DFT results

Within GGA-PBEsol, Mg3TaPd4 (space group P4/mmm) is found to have a density of states within about 0.2 eV of the Fermi level of 0.429 states/eV per atom, a shear modulus (Hill average) of 57.01 GPa, a Young's modulus (Hill average) of 148.5 GPa, an elastic constant C11 of 211.6 GPa, an elastic constant C12 of 67.25 GPa and an elastic constant C13 of 105.0 GPa.

Ag2SnSe3 (space group Imm2) was studied in r2SCAN meta-GGA, where its density of states within about 0.2 eV of the Fermi level equals 0.060 states/eV per atom.